- amorphous In-Ga oxide (In:Ga = 3:1), O atom (bonded to 2 In and 1 Ga; 2.88 Å from the defect) at interstitial H (charge -1; as a hydroxyl; nearest metals In at 2.6 Å, In at 2.6 Å, In at 3.2 Å, Ga at 3.2 Å and In at 3.3 Å): r²SCAN (remark: not checked against measurements; a learned potential made the glass; it may ionize in a larger cell; metals trap two of the electrons, and in HSE06 such forms are almost never as stable as charge +1; without the cell's charged background, about 0.2 eV higher per unit of positive charge; with the core hole its sign may differ) initial-state O 1s core-level shift (CLS) from the mean O binding energy in the defect-free film -0.04 eV, O 1s binding energy shift in the initial-state approximation, relative to the same atom without the defect -0.04 eV
- adsorbate-free Cu(111), surface Cu atom (bonded to 9 Cu, and to Mo of the adsorbate; 0.1 Å below the adsorbate-free surface's top heavy atom; one of 2 alike) beside the adsorbed product of the step MoO2Cl* → MoO2* + Cl* (earlier: MoO2Cl2 dissociates at its bond to Cl), coverage 1.14 × 10¹⁴ cm⁻²: r2SCAN+rVV10 (remark: the product may have lower forms) minimum bond distance r_min(Cu–Cu) 2.41 angstrom, longest Cu–Cu bond 2.66 angstrom, length of the Cu-Mo bond to the adsorbed species 2.49 angstrom